## the aqueous cleavage of the Si-O bond of Si(OSiH3)F2-OSiH3 (a cluster model of SiO2) by F⁻, 4 further explicit waters, etchant at 1 mol/L, associative path
B3LYP-D4/C-PCM results
remark: this method missed its lab check
free energy rise between the two structures that determine the ωB97M-V barrier (25 °C): 45.1 kJ mol⁻¹

## amorphous GaZnO_x (Ga/Zn = 1/2), Zn atom (bonded to 4 O; 2.84 Å from the defect) at an O vacancy (charge 0; the missing O was bonded to 1 Ga and 3 Zn; nearest metals Zn at 1.4 Å, Ga at 1.7 Å, Zn at 2.5 Å, Zn at 2.7 Å and Zn at 2.8 Å)
HSE06 on r2SCAN geometries results
remark: such values missed their lab check; a learned potential made the glass
zinc-67 quadrupolar coupling C_Q: -18.5 MHz

## amorphous In-Ga-Zn-O (In:Ga:Zn = 3:1:1), O atom (bonded to 2 In and 1 Ga; 2.55 Å from the defect) at an O vacancy holding two H (charge 0; as two H on metals; the missing O was bonded to 3 In and 1 Zn; nearest metals In at 2.1 Å, In at 2.1 Å, Zn at 2.3 Å, In at 2.5 Å and Zn at 2.9 Å)
LAK on r2SCAN geometries results
remark: such values missed their lab check; a learned potential made the glass
¹⁷O quadrupole coupling constant (C_Q): 4.62 MHz

## α-cristobalite SiO2(101) with 4.9 single silanols per nm², reaction O-InMe(dmp)* + O3 → O-In(dmp)(OOOMe)* (oxidant's insertion; following O-H* + InMe2(dmp) → O-InMe(dmp)* + CH4; the grafted In is bonded to one O of the surface; dmp = 3-dimethylaminopropyl), 1.63 nm² cell
r2SCAN+rVV10 results
d(In-O) of the new bond, product: 2.08 Å
d(C-O) of the new bond, product: 1.42 Å

## Si2H6* dissociation to 2 SiH3* on the Si termination of Mo3Si(110), precovered with 8.9 Si per nm², in-plane cell area 1.35 nm²
harmonic transition-state theory on rev-vdW-DF2 results
remark: this method missed its lab check on clean surfaces' barriers
200 °C forward rate constant, log10(k/s⁻¹): 3.7
300 °C forward rate constant, log10(k/s⁻¹): 5.0
400 °C forward rate constant, log10(k/s⁻¹): 6.0
log10 of the site-normalized backward rate constant in s⁻¹ at unit coverages, 300 °C: -4.2
log10 of the reactive sticking coefficient at 300 °C: -6.1

## polar orthorhombic (Pca21) Hf0.5Zr0.5O2 with Sr on 3.12% of the cation sites and compensating vacancies on 1.56% of the O sites, (001) film at +3% biaxial strain, one quasi-random Zr16Hf15SrO63 cell, uniform polarization reversal with oxygen crossing the cation planes, through Pbcm
HSE06 on r2SCAN+rVV10 geometries results
theoretical band gap (at the transition state): 4.4 eV

## an extra Zr atom in amorphous Ru37Ta37N26, relaxed from the largest voids, mean over sites
RPBE on r2SCAN geometries results
remark: the same calculation in r2SCAN missed its lab check; a learned potential made the glass; single hops understate the barrier to diffusion
lowest barrier for a single hop: 1.75 eV
dissolution energy at the saddle point of the lowest-barrier hop, relative to bulk Zr: 1.22 eV

## ordered Hf0.5Zr0.5O2 (Pc, no. 7), tungsten-on-hafnium substitution paired with an interstitial hydrogen atom, polar orthorhombic phase, Hf and Zr in alternate (001) planes, charge 0, C1 symmetry, atom: the defect's H, with 1 W, 2 O and 1 Zr as neighbours
DFT (r2SCAN) results
single-atom spring constant k_max along the stiffest direction with all other atoms clamped: 16.1 eV/Å²
intermediate principal value of the onsite force-constant tensor Φ_ii (all other atoms clamped): 5.77 eV/Å²
lowest eigenvalue of the single-atom Hessian (all other atoms frozen): 5.21 eV/Å²
decrease in harmonic zero-point energy on replacing hydrogen with deuterium: 81 meV

## cadmium(II) telluride (CdTe) (F-43m, no. 216), pure shear stress on the (110) plane in the [001] direction
DFT (r2SCAN) results
E_strain at shear strain γ = 1.4%: 0.4 meV per atom
E_strain at shear strain γ = 3.5%: 2.7 meV per atom
E_strain at shear strain γ = 7%: 10.8 meV per atom
E_strain at shear strain γ = 10.5%: 24.5 meV per atom
E_strain at shear strain γ = 14%: 44.0 meV per atom
E_strain at shear strain γ = 17.5%: 69.8 meV per atom

## polar orthorhombic hafnium dioxide (Pca21, no. 29), lanthanum-on-hafnium substitution paired with a lanthanum-on-hafnium substitution, charge -1, spin 1/2, about C1 symmetry, nucleus: La with 8 O at 2.21 to 3.02 Å, part of the defect, 4.72 Å from the atom with the most spin
r2SCAN on HSE06 geometries results
remark: this charge is never the stable one; the defect's images may have set the spin's place; the electron may be partly the host's own; the isotropic part lacks core polarization
A_iso(¹³⁹La): 36.9 MHz
axial component T of the ¹³⁹La A-tensor (A∥ = a_iso + 2T): 18.4 MHz

## bilayer of GaSe-type Ga2SSe (S-Ga-Ga-Se from the bottom) on PtSe2 in AbC BccB stacking, stacking order: bottom → top, anions: uppercase, in-plane lattices: strained to match
rev-vdW-DF2 results
remark: not checked against measurements; sensitive to the choice of valence shells
energy relative to AbC AbbA stacking: 9.68 meV per unit cell
interlayer spacing d (between the facing atomic planes): 3.123 Å

## amorphous In-Ga oxide (In:Ga = 1:5), O atom (bonded to 3 Ga at 1.95 to 2.00 Å), defect-free, quenched sample 4
LAK on r2SCAN geometries results
remark: such values missed their lab check; a learned potential made the glass
¹⁷O quadrupole coupling constant (C_Q): 3.73 MHz

## wurtzite GaN alloyed with Li and Hf at 4.17% and 8.33% of the cation sites, respectively, no applied stress, one quasirandom Ga42Hf4Li2N48 supercell, lowest-energy route found for polarity inversion of 48 f.u., path unconstrained
HSE06 on r2SCAN+rVV10 geometries results
theoretical band gap (at the transition state): 2.7 eV

## amorphous InZnO_x (In/Zn = 1/3), Zn atom (bonded to 4 O; 3.48 Å from the defect) at an O vacancy with one H 4.1 Å away (charge -1; as H on metal; the missing O was bonded to 1 In and 3 Zn; the metals nearest to the vacant site are In at 1.4 Å, Zn at 1.8 Å, Zn at 2.1 Å, Zn at 2.7 Å and Zn at 3.3 Å)
HSE06 on r2SCAN geometries results
remark: such values missed their lab check; a learned potential made the glass; it may ionize in a larger cell; metals trap two of the electrons, and in HSE06 such forms are almost never as stable as charge +1; the sign means little, as η is near 1
zinc-67 quadrupolar coupling C_Q: -29.1 MHz

## TiF2_ads + H_ads → TiF_ads + HF_ads on mixed Si/Ti-terminated C54-TiSi2(131) (a < b < c)
rev-vdW-DF2 results
remark: this method puts whole depositions too far uphill
reaction energy at infinite separation of the adsorbed species: 2.39 eV

## amorphous GaZnO_x (Ga/Zn = 2/1), O atom (bonded to 3 Ga at 1.85 to 2.08 Å), non-defective cell, melt-quench realization 3
r2SCAN with semicore states results
remark: such values missed their lab check; a learned potential made the glass
¹⁷O quadrupole coupling constant (C_Q): 5.65 MHz

## B on Si's site near the interface of SiO2 on Si(001) (model 3), 1.5 Å into the amorphous SiO2 from interface 2, at a site bonded to 4 O, Fermi level at the VBM of Si, against α-rhombohedral B and Si
DFT (r2SCAN) results
remark: one site in one model; not checked against measurements
formation energy of the -1 charge state: 2.62 eV

## overall reaction 5 Ti[N(CH3)2]4(g) + 2 Si2Cl6(g) → Ti5Si4(s) + 20 CH3NCH2(g) + 4 H2(g) + 12 HCl(g)
RPBE//rev-vdW-DF2 results
remark: this method missed its lab check, putting depositions too far uphill
reaction energy without zero-point or thermal corrections: 28.83 eV
reaction Gibbs energy at 200 °C with all gaseous species at partial pressures of 1 bar: 5.68 eV
reaction Gibbs energy at 300 °C with all gaseous species at partial pressures of 1 bar: 1.57 eV
reaction Gibbs energy at 400 °C with all gaseous species at partial pressures of 1 bar: -2.56 eV

## gas-phase conversion of GeClF3 to GeF4 via protonolysis by HF with release of HCl
PBE0-D3(BJ)//ωB97X-D3(BJ) results
heat of reaction ΔH at 298 K: 12.1 kJ mol⁻¹

## the reaction SiHBr2* → SiBr2* + H* on Mo/Si-terminated tetragonal MoSi2(110)
harmonic transition-state theory on optB88-vdW//rev-vdW-DF2 results
remark: the same calculation in rev-vdW-DF2 missed its lab check on barriers
200 °C forward rate constant, log10(k/s⁻¹): 6.0
300 °C forward rate constant, log10(k/s⁻¹): 7.3
400 °C forward rate constant, log10(k/s⁻¹): 8.2
log10 of the site-normalized backward rate constant in s⁻¹ at unit coverages, 300 °C: 6.2

## wurtzite Al0.75Sc0.25N alloyed with Ca and Ti at 8.33% and 8.33% of the cation sites, respectively, zero stress, single Al28Sc12Ti4Ca4N48 SQS, homogeneous polarization switching via the nonpolar h-BN-like phase
DFT (LDA) results
remark: the same calculation in r2SCAN+rVV10 missed its lab check; real films switch at far lower fields
E_c (intrinsic, max. path slope, forward): 7.8 MV/cm
homogeneous-switching coercive field from the path's steepest slope, backward: 5.9 MV/cm

## molybdenum (Mo) (Im-3m, no. 229), cleavage along a (100) plane doped with Fe at Mo sites, iron sheet concentration 2.52/nm², equivalent to 1 in every 4 primitive planar cells, neutral supercell, split at an interlayer distance of 1.58 Å
RPBE on rescaled r2SCAN geometries results
remark: not checked against measurements; may be of another magnetic state; not fully relaxed
relaxed W_sep (total for the two surfaces): 5.59 J/m^2

## second transition state in the aqueous cleavage of the Si-O bond of Si(NH2)(OH)2-OSiH3 (a cluster model of silicon oxynitride) by H2F3⁻, 3 further explicit waters, etchant at 1 mol/L, associative path; at this point: Si-F forms and H transfer
B3LYP-D4/C-PCM results
length of the Si–O bond to the leaving group: 1.690 Å
modulus of the imaginary frequency ω_i: 130 cm⁻¹
d(Si–F) of the forming bond: 2.287 Å
angle θ between the incipient bond and the bond to the leaving group (LG): 170 °

## β-Si3N4(0001) with a mixed termination of 6.0 NH and 6.0 Cl per nm², etch step (*N)2(*NH)SiCl + HF(g) + HF(g) → (*N)2SiClF + *NH2 + HF(g) (HF breaking the Si-N back bond (to *NH), with a second HF as the proton's relay), simulation cell of 1.50 nm²
transition-state theory on HSE06-D3(BJ)//r2SCAN+rVV10 with a ωB97M-V cluster correction results
remark: r2SCAN+rVV10 missed its lab check on barriers; a higher saddle may lie on the way; the path runs on past a lower adduct; the products lie above the transition state; this method's largest rise lies between other states
common logarithm of the rate coefficient in s⁻¹ for crossing the barrier from the adsorbed state at 25 °C: -17.5
common logarithm of the rate coefficient in s⁻¹ for crossing the barrier from the adsorbed state at 250 °C: -5.0
common logarithm of the rate coefficient in s⁻¹ for crossing the barrier from the adsorbed state at 600 °C: 1.7